Computed values

Calculations on the point defect P_{O} in HAlO₂ (Pa3̄) (1/16 substitution) with PBE yield a total magnetic moment per cell of 1 μ_B and a largest single-site spin moment (m_max) of 0.293 μ_B.

With PBE, we obtain for Bi substituting for Hf (site 2 of 2) in SnHf2SiO8 (Pmmm) (1 in 6) (remark: doubtful) a total magnetic moment per cell of 0.103 μ_B and a largest single-site spin moment (m_max) of 0.018 μ_B.

Calculations on the point defect Bi_{Sn} (site 2 of 2) in NASICON-type RbSn₂P₃O₁₂ (1/4 substitution) with MS2 yield a total magnetic moment per cell of 1 μ_B and a largest single-site spin moment (m_max) of 0.171 μ_B.

With HSE06, we obtain for vanadium at the tantalum position in TaWS₄ (P6̄m2) (1/4 substitution) a total magnetic moment per cell of 1.903 μ_B and a largest single-site spin moment (m_max) of 1.625 μ_B.

With PBE+D3(BJ), we obtain for As substituting for S in In3GaSe3S (P3m1) (1 in 4) (remark: doubtful: the moment doesn't fit the electron count, so bands are partly filled on this k-mesh) a total magnetic moment per cell of 0.556 μ_B and a largest single-site spin moment (m_max) of 0.060 μ_B.

Calculations on Cs substituting for Ba in BaB6 (Pm-3m) (1 in 4) with PBE+D3(BJ) (remark: doubtful) yield a total magnetic moment per cell of 0.305 μ_B and a largest single-site spin moment (m_max) of 0.006 μ_B.

Calculations on Pb substituting for Li in LiOH (P4/nmm) (under -1% of biaxial strain in the (001) plane, 1 in 8) with SCAN yield a total magnetic moment per cell of 1 μ_B and a largest single-site spin moment (m_max) of 0.363 μ_B.

Calculations on Sn substituting for In in InAl2N3 (P21) (1 in 4) with PBE (remark: doubtful) yield a total magnetic moment per cell of 0.117 μ_B and a largest single-site spin moment (m_max) of 0.019 μ_B.

Calculations on the point defect Se_{Br} in Ag₂BrI (R3m) (1/7 substitution) with PBEsol (remark: doubtful: the moment doesn't fit the electron count, so bands are partly filled on this k-mesh) yield a total magnetic moment per cell of 0.759 μ_B and a largest single-site spin moment (m_max) of 0.127 μ_B.

Calculations on a neutral Li vacancy in Li2MgMn3O8 (R-3m) (28-atom cell) with PBEsol yield a total magnetic moment per cell of 17 μ_B and a largest single-site spin moment (m_max) of 2.738 μ_B.

With rSCAN, we obtain for a neutral H interstitial in Fe2Se3O9 (P63/m) (28-atom cell) (remark: not the ground state) a total magnetic moment per cell of 19 μ_B and a largest single-site spin moment (m_max) of 4.051 μ_B.

Calculations on the neutral point defect V_{Mg} in Sr₂MgWO₆ (I4/m) (40 atoms/cell) with r2SCAN+D3(BJ)-ATM yield a total magnetic moment per cell of 2 μ_B and a largest single-site spin moment (m_max) of 0.187 μ_B.